Calculated properties

Q: What does r2SCAN+rVV10 give for perovskite-phase BaTiO3 with La occupying 1 of the Ba sites and Ga occupying 1 of the Ti sites in 8 formula units (stress-free crystal modeled by one SQS with R3m symmetry, pseudocubic lattice constants a ≤ b ≤ c) (remark: not checked against measurements; the cell is polar, so this may be a frozen ferroelectric's response; includes local shifts around the defects)?
A: The ionic polarization calculated from formal charges is 16.4 μC/cm2.

Task: estimate the r2SCAN ΔSCF on r2SCAN+rVV10 geometries result for an O atom (bonded to H and C; donating an H bond to O) of intact adsorbed hexafluoroacetylacetone (enol) on amorphous Al2O3 with 7.2 F per nm² (coverage 0.90 per nm²) (remark: its lab check passed, but had no case like this; one small patch, and a learned potential made the glass; the surface is metastable, as it has a lower form).
Answer: E_B(O 1s) (adsorbate-free surface E_vac = 0, calibrated to one experimental line) 540.57 eV, oxygen 1s core-electron binding energy shift (ΔCEBE) from the same level in the substrate 2.86 eV, O 1s initial-state shift vs. the substrate line 2.51 eV and final-state (screening) contribution to the O 1s binding energy shift from the substrate line 0.35 eV

Q: What does RPBE on r2SCAN geometries give for Co at the Al position (Co_Al) in OsAl (space group Pm-3m) (remark: not checked against measurements)?
A: The solution energy of Co relative to bulk Co and bulk Al is 1.58 eV.

Task: estimate the DFT-r2SCAN result for cobalt monosilicide (space group P213) (B20 structure, relaxed shear on (001) along [100]) (remark: this method missed its lab check).
Answer: ideal shear strength (first maximum of the true stress) 18.8 GPa and ideal-strength-to-shear-modulus ratio 0.139